Calculated properties

With r²SCAN, we obtain for LaZnGaAl2 in I-4m2 a heat of formation of -0.48 eV per atom.
Calculations on C12H12Cl3NO2 in P-1 with r2SCAN+rVV10 yield a heat of formation of -0.18 eV per atom.
With r²SCAN, we obtain for CeRh2 in Fd-3m a heat of formation of -0.75 eV per atom.
Calculations on Ca2CuPd3Si4 in P-4m2 with r²SCAN yield a heat of formation of -0.66 eV per atom.
Calculations on Zr2ON2 in P1 with r²SCAN yield a heat of formation of -2.40 eV per atom.
Calculations on SnGe3Cl8 in P1 with r2SCAN+rVV10 yield a heat of formation of -0.95 eV per atom.
Calculations on PdSn6Sr2 in Amm2 with r²SCAN yield a heat of formation of -0.48 eV per atom.
Calculations on Mn2P2Ra in I4/mmm with r²SCAN yield a heat of formation of -1.00 eV per atom.